1. MnRh4Ge2 (R-3m, No. 166), (01-18) slab: r2SCAN WF 4.6 eV
2. Sc3Cu2Ga (P-3m1, No. 164), (10-18) slab: r2SCAN WF 3.5 eV
3. BaPd3P2 (C2/m), (20-1) surface: r2SCAN WF 4.3 eV
4. L12 FeNi3 (Pm-3m), (111) surface: r2SCAN WF 5.0 eV
5. FeCo3Ge (R3m, No. 160), (11-20) slab: r2SCAN WF 4.7 eV
6. GeTe2 (P-3m1), (01-11) surface: r2SCAN+rVV10 WF 4.9 eV
7. FePt5 (Cmmm, No. 65), (010) slab: r2SCAN+rVV10 WF 5.4 eV
8. ReNi (P4/mmm), (100) surface, no spin: r2SCAN WF 4.8 eV
9. ZrTiC (C2/m), (201) surface: r2SCAN WF 3.6 eV
10. Cu5S4 (I-42m), (101) surface: r2SCAN WF 6.0 eV
11. Co2GeP (P21/c, No. 14), (111) slab, spin-restricted: r2SCAN WF 4.8 eV
12. Ni2ZnSi2 (P-3m1), (11-20) surface, no spin: r2SCAN WF 4.9 eV
13. Zr2TiC2 (C2/m, No. 12), (010) slab: r2SCAN WF 3.1 eV
14. Li3V2Sb4 (P63/mmc, No. 194), (11-20) slab: PBEsol WF 3.3 eV
15. Y3Cu (Pnma, No. 62), (101) slab: r2SCAN WF 3.1 eV
16. V3Cr2Ga (P-3m1, No. 164), (11-21) slab, spin-restricted: PBEsol WF 4.2 eV
17. MnIr2Al4 (R-3m), (01-15) surface: r2SCAN WF 4.7 eV
18. LaTi6O12 (C2/m, No. 12), (001) slab: r2SCAN WF 2.5 eV
19. Tc2FeAl3 (Pmmm, No. 47), (110) slab: r2SCAN WF 4.4 eV
20. CaAgBi (P63mc, No. 186), (11-20) slab: r2SCAN WF 3.9 eV
21. Fe2Co2Al (R-3m, No. 166), (0001) slab: r2SCAN WF 4.1 eV
22. TiRh (P4/mmm, No. 123), (110) slab: r2SCAN WF 4.3 eV
23. C15 LaRh2, (331) slab: r2SCAN WF 3.2 eV
24. Cu3Au-type VPt3, (221) slab: r2SCAN WF 4.9 eV